Simulation summary

| Compound | Space group | Case | Functional | Remark | Result |
|---|---|---|---|---|---|
| fluorinated m-HfO₂(-111) at a coverage of 18.3 F atoms nm⁻² | - | C atom (bonded to 3 H and O) of intact adsorbed SiMe3(OMe), coverage 0.76 per nm² | HSE06 ΔSCF on r2SCAN+rVV10 geometries | not checked against measurements; the surface is metastable, as it has a lower form; a bond of the surface opens | carbon 1s core-level binding-energy shift relative to C bonded to 3 H and O in gaseous Si(CH3)3OCH3 1.41 eV |
| amorphous InGaZnO4 (cooled at 270 K/ps) | - | In atom (bonded to 5 O; 2.68 Å from the defect) at two interstitial H from a split H2 (charge 0; as one H on metal and a hydroxyl; the metals nearest to either H are Zn at 1.7 Å, In at 2.1 Å, Zn at 2.5 Å, Zn at 2.5 Å and In at 2.7 Å) | LAK on r2SCAN geometries | such values missed their lab check, which had only other elements; a learned potential made the glass; the sign means little, as η is near 1 | C_Q (e²qQ/h) of ¹¹⁵In -355 MHz |
| Sr in place of Hf paired with a vacancy of O at the 180° domain wall on (100) in polar orthorhombic (Pca21) Hf0.5Zr0.5O2 | - | with the tetragonal pattern reversed and the polar layers in register, cations ordered in planes that alternate along c, charge 0, defect at (0, 0, 0) and (0.25, -0.25, 0.25) of the non-polar parent's cell, 3-fold O site, one defect per 51 Å² of wall, wall moving with oxygen crossing the cation plane | r2SCAN on r2SCAN+rVV10 geometries | not checked against measurements; the wall slides freely from some places; a well on the path isn't counted | ΔE_barrier for the DW to pass the defect, overall, easier direction 1.419 eV; overall barrier to wall passage through the defect, higher-barrier direction 1.419 eV |
| Al(CH₃)₃* → Al(CH₃)₂* + CH₃* on Al-terminated RuAl(100) with 11.2 CO nm⁻² preadsorbed | - | 1.07 nm² cell | rev-vdW-DF2 | this method missed its lab check on clean surfaces' barriers; the layer rearranges into a higher form than its reference, and a lower one may exist; an adsorbed state may be short-lived; the surface itself rearranges; the path may rise further; only an estimate, as no saddle converged | activation energy of the reverse reaction from the separately adsorbed products 2.31 eV |
| Al(C₂H₅)₃I* → Al(C₂H₅)₂I* + C₂H₅* on aluminum-terminated D0₂₃-phase ZrAl₃(110) | - | - | harmonic transition-state theory on RPBE//rev-vdW-DF2 | an earlier saddle may be higher; a reactant or product has no intact minimum | log10 of the forward rate constant in s⁻¹ at 200 °C 7.3; log10 of the forward rate constant in s⁻¹ at 300 °C 8.1; log10 of the forward rate constant in s⁻¹ at 400 °C 8.7 |
| zinc blende CdTe | - | V(Te)-Na(Cd) associate, charge +1, atom: Te with 3 Cd at 2.79 to 2.81 Å and 1 Na at 2.95 Å, 3.0 Å from the defect | PBEsol ΔSCF on r2SCAN geometries | such values missed their lab check, which had only other elements | binding-energy shift of the Te 3d photoemission peak from its position in the defect-free material -0.13 eV |
| Si-Si bond-breaking attack of OH⁻(aq) on the SiH(SiH₃)₂-SiH₃ cluster model of silicon | - | 4 further explicit waters, etchant at 1 mol/L, associative path | ωB97M-V/C-PCM//B3LYP-D4 | this method missed its lab check | ΔG of the product complex vs. separated reactants (25 °C) -57.8 kJ mol⁻¹ |
| Nb₂N | P-31m | Zn diffusion via vacancies, on Nb's site, paired with a vacancy of Nb | r2SCAN meta-GGA | - | zinc Bader net charge in the minimum-energy state 0.20 e; magnetic moment of Zn in the lowest-energy state 0 μ_B; defect-induced volume change upon relaxation, lowest-energy state -5.2 Å^3; nearest zinc-nitrogen separation in the lowest-energy state 2.24 Å; nearest zinc-niobium separation in the lowest-energy state 2.91 Å |
| initially bare monoclinic WO3(001), after replacing 3.7 O per nm² by 2 Br each | - | reaction O(surface) + 2 HBr(g) → 2 Br(surface) + H2O(g), 1.08 nm² cell | RPBE//r2SCAN+rVV10 | not checked against measurements | mean energy change of the reaction on going from zero to this coverage 0.26 eV; mean differential reaction energy over the coverage step from 2.8 per nm² to this coverage 0.00 eV |
| wurtzite AlN | P63mc | Zn on Al's site, charge +1, spin 1, about Cs symmetry, nucleus: N with 3 Al at 1.86 to 1.91 Å and 1 Zn at 1.92 Å, 3.27 Å from the atom with the most spin, mean of 2 alike | DD-PBE0 on HSE06 geometries | - | ¹⁴N isotropic hyperfine coupling constant 2.13 MHz; dipolar hyperfine coupling T of ¹⁴N (A∥ = A_iso + 2T) 3.77 MHz; ¹⁴N quadrupole coupling constant e²qQ/h 1.77 MHz; ∫(ρ↑ − ρ↓) dV over the atom's Voronoi cell 0.176 electrons |
| Mg_3 cluster on the clean TiC(100) surface | - | unreacted with the surface | DFT (PBEsol) | the same calculation in r2SCAN+rVV10 missed its lab check | E_upright/heaped − E_flat 0.82 eV |
| amorphous In-Zn oxide (In:Zn = 1:5) | - | O atom (bonded to 4 Zn; 2.57 Å from the defect) at interstitial H (charge -1; as H on metal; nearest metals Zn at 1.6 Å, Zn at 1.7 Å, Zn at 2.9 Å, Zn at 3.2 Å and Zn at 3.2 Å) | LAK on r2SCAN geometries | such values missed their lab check; a learned potential made the glass; usually not the lowest form at this charge; includes a lasting rearrangement of the glass | ¹⁷O quadrupolar coupling constant C_Q 2.13 MHz |
| extra Ag atom in OSG (SiCOH) with a CH3:Si ratio of 1:3 | - | mean over cells' lowest sites | r2SCAN meta-GGA | not checked against measurements; the glass is a bond-switching model; inside a band | (2+/+) thermodynamic transition level above the valence band edge -0.66 eV |
| isolated Ti adatom on Ni(100) | - | - | transition-state theory on RPBE | the same calculation in r2SCAN+rVV10 missed its lab check on barriers; the prefactor is assumed, and may be tenfold off | exchange rate per path with a surface atom at 25 °C 0.00044 s⁻¹; exchange rate per path with a surface atom at 100 °C 0.67 s⁻¹; exchange rate per path with a surface atom at 250 °C 2800 s⁻¹; exchange rate per path with a surface atom at 400 °C 290000 s⁻¹ |
| the gas-phase ligand exchange Ru(Me-amd)2(CO)2 + SiH(CH3)3 → RuH(Me-amd)(CO)2 + Si(CH3)3(N(C(CH3)(NCH3))(CH3)) | - | Me-amd: N,N'-dimethylacetamidinate | ωB97X-D3(BJ) | - | activation entropy at 298 K and 1 bar relative to the separated reactants on the singlet surface -245.6 J/(mol K); change in zero-point energy on going from the free reactants to the singlet transition state 14.4 kJ mol⁻¹ |
| SiF₂N(CH₃)₂* dissociation to SiFN(CH₃)₂* + F* over Si-terminated HfSi(210) (lattice constants b < c < a) | - | - | rev-vdW-DF2 | this method missed its lab check | reaction barrier measured from the adsorbed reactant 0.27 eV |